{"formula": "wurtzite GaN", "sg": "P63mc", "case": "Fe on Ga's site", "xc": "hybrid DFT (HSE06)", "emission width at 300 K (hole capture at charge -1) [eV]": 0.50}
{"formula": "CuYTeS", "sg": "P2_1/c", "case": "hydrogen interstitial", "xc": "r2SCAN with HSE06 band edges", "unpaired electrons (charge +1)": 0.00, "unpaired electrons (charge 0)": 1, "unpaired electrons (charge -1)": 0.00}
{"formula": "α-Al2O3", "sg": "R-3c", "case": "C on O's site next to Zr on Al's site", "xc": "hybrid DFT (HSE06)", "transition level above valence band (+3/+2) [eV]": 2.44, "transition level below conduction band (+3/+2) [eV]": 5.66, "transition level above valence band (+2/+1) [eV]": 2.48, "transition level below conduction band (+2/+1) [eV]": 5.62, "transition level above valence band (+1/0) [eV]": 2.94, "transition level below conduction band (+1/0) [eV]": 5.16}
{"formula": "Sr7GeN6", "sg": "Pbcn", "case": "chromium at the germanium position, in equilibrium with the host's decomposition products", "xc": "r2SCAN with HSE06 band edges", "remark": "further charges may be stable", "formation energy with Fermi level at valence band top (charge +2) [eV]": -2.40, "formation energy with Fermi level at valence band top (charge +1) [eV]": -1.03}
{"formula": "La2Ti2O7", "sg": "Cmc21", "case": "(100) surface, ending in La2Ti2O7 over La2Ti2O7, from the bulk band edges", "xc": "hybrid DFT (HSE06)", "electron affinity [eV]": 1.7}
{"formula": "SrCu4As2", "sg": "R-3m", "case": "(0001) surface, ending in Cu over Cu and As", "xc": "DFT (r2SCAN)", "surface energy [J/m2]": 0.9}
{"formula": "BiAg6F12", "sg": "P-1", "xc": "DFT (r2SCAN)", "net moment [μB/atom]": 0.0}
{"formula": "chalcopyrite ZnGeAs2(110) surface", "sg": "I-42d", "case": "terminated by ZnGeAs2 over ZnGeAs2, from the bulk band edges", "xc": "hybrid DFT (HSE06)", "electron affinity [eV]": 4.2, "lab value": "ZnGeAs2 (chalcopyrite, I-42d): electron affinity = 4.2 eV"}
{"formula": "zinc blende ZnTe", "sg": "F-43m", "case": "K_i diffusion, +1 charge state", "xc": "hybrid DFT (HSE06)", "remark": "The lowest form's or the saddle's largest moves, in the smaller cell and then in HSE06, add up to over 0.8 Å, so HSE06's value is less sure", "migration barrier (in all three dimensions) [eV]": 1.07}
{"formula": "CuSrSeF(101) surface", "sg": "P4/nmm", "case": "terminated by Sr over CuF, from the bulk band edges", "xc": "DFT (r2SCAN)", "ionization energy [eV]": 2.5}
{"formula": "Ca0.25Sr0.75SnO3", "sg": "Pnma", "case": "random alloy", "xc": "DFT (r2SCAN)", "volume [Å³/atom]": 13}
{"formula": "BiKP2S6(001) surface", "sg": "P2_1", "case": "terminated by a half-occupied layer of K over S, from the bulk band edges", "xc": "DFT (r2SCAN)", "electron affinity [eV]": 2.4}
{"formula": "Sr3P6O6N8", "sg": "P-3", "case": "C on O's site", "xc": "hybrid DFT (HSE06)", "transition level above valence band (-1/-2) [eV]": 3.54, "transition level below conduction band (-1/-2) [eV]": 2.47}
{"formula": "GaInBaF6(11-22) surface", "sg": "P3m1", "case": "terminated by F over a half-occupied layer of F and GaF, from the bulk band edges", "xc": "DFT (r2SCAN)", "ionization energy [eV]": 5.4}
{"formula": "GdInO3", "sg": "P63cm", "case": "(10-10) surface, ending in O over GdInO, O and GdInO3", "xc": "DFT (r2SCAN)", "tensile surface stress averaged over directions [N/m]": 0.7}
{"formula": "NaCsTe", "sg": "P4/nmm", "case": "thulium at the sodium position", "xc": "r2SCAN+rVV10 with HSE06 band edges", "remark": "further charges may be stable", "emission width at 300 K (hole capture at charge +1) [eV]": 0.31}
{"formula": "Al22GdO34(001) surface", "sg": "P-1", "case": "terminated by 2 Al over 8 O, from the bulk band edges", "xc": "hybrid DFT (HSE06)", "electron affinity [eV]": 1.8}
{"formula": "monoclinic HfO2", "case": "calcium–niobium complex (Ca_Hf–Nb_Hf)", "xc": "hybrid DFT (HSE06)", "metastable transition level above valence band (0/-1) [eV]": 0.69, "metastable transition level below conduction band (0/-1) [eV]": 5.00}
{"formula": "perovskite SnBaO3(210) surface", "case": "terminated by a half-occupied layer of BaO over SnO2, from the bulk band edges", "xc": "DFT (r2SCAN)", "electron affinity [eV]": 3.6, "lab value": "SnBaO3 (Pm-3m): electron affinity = 3.91 eV"}
{"formula": "SnGeTe3", "sg": "P-31m", "xc": "r2SCAN+rVV10", "computed layer band gap [eV]": 0.00}
{"formula": "Nb3I7Br", "sg": "Cm", "xc": "hybrid DFT (HSE06)", "computed layer band gap [eV]": 1.00}
{"formula": "Li2PtI6O18", "sg": "P3", "case": "carbon at the oxygen position, Wyckoff 3d, x = 0.53, y = 0.39, z = 0.32, chemical potentials from the competing phases the host would decompose into", "xc": "r2SCAN with HSE06 band edges", "formation energy with Fermi level in mid gap [eV]": 6.61}
{"formula": "Tl3Cu3Ta2S8", "sg": "C2", "case": "Mg on Cu's site, site 4c at 0.13 0.25 0.68, in the growth that favours it most", "xc": "r2SCAN+rVV10 with HSE06 band edges", "remark": "further charges may be stable", "formation energy with Fermi level in mid gap [eV]": 1.46}
{"formula": "ScCuSrTe2S(001) surface", "sg": "Cmcm", "case": "terminated by a half-occupied layer of SrCuS over Te", "xc": "DFT (r2SCAN)", "computed gap at face [eV]": 0.44}
{"formula": "TaAgO3", "sg": "R-3c", "case": "strontium at the silver position", "xc": "r2SCAN with HSE06 band edges", "remark": "further charges may be stable", "transition level above valence band (+1/0) [eV]": 3.37, "transition level below conduction band (+1/0) [eV]": 0.00}
{"formula": "PdTa2Te6", "sg": "C2/m", "xc": "r2SCAN+rVV10", "volume [Å³/atom]": 28}
{"formula": "Sc3YO6", "sg": "Ia-3", "case": "magnesium at the scandium position", "xc": "hybrid DFT (HSE06)", "transition level above valence band (+1/-1) [eV]": 1.06, "transition level below conduction band (+1/-1) [eV]": 4.37}
{"formula": "Ho3PrS6", "sg": "P2_1/m", "case": "zirconium at the praseodymium position, optimal growth conditions for forming the defect", "xc": "r2SCAN with HSE06 band edges", "remark": "further charges may be stable", "formation energy with Fermi level at valence band top (charge +2) [eV]": -0.01, "formation energy with Fermi level at valence band top (charge +1) [eV]": -0.47, "formation energy with Fermi level at valence band top (charge 0) [eV]": 1.00}
{"formula": "IrInBa2O6(100) surface", "sg": "C2/m", "case": "terminated by BaO (out of Ba2InIrO) over 2 O, BaInIr (out of Ba2InIrO) and O", "xc": "DFT (r2SCAN)", "outer atoms move out from slab middle (O) [Å]": 0.03, "outer atoms move out from slab middle (Ba) [Å]": -0.18}
{"formula": "Y3Au3Sb4", "sg": "I-43d", "case": "Ba on Au's site, in the growth that favours it most", "xc": "r2SCAN with HSE06 band edges", "remark": "further charges may be stable", "formation energy with Fermi level at valence band top (charge +1) [eV]": 5.82, "formation energy with Fermi level at valence band top (charge 0) [eV]": 6.78, "formation energy with Fermi level at valence band top (charge -1) [eV]": 7.90}
{"formula": "Y3Si6N11(110) surface", "sg": "P4bm", "case": "terminated by Y2Si2N4 over 2 N and, on the other side, terminated by 2 N over 2 Si", "xc": "DFT (r2SCAN)", "mean surface energy [J/m²]": 2.44, "mean tensile surface stress averaged over directions [N/m]": -0.3}
{"formula": "ZnSiSb2", "sg": "I-42d", "case": "Al on Zn's site, in the growth that favours it most", "xc": "r2SCAN+rVV10 with HSE06 band edges", "formation energy with Fermi level at valence band top (charge +1) [eV]": 0.21, "formation energy with Fermi level at valence band top (charge 0) [eV]": 1.38, "formation energy with Fermi level at valence band top (charge -1) [eV]": 2.84}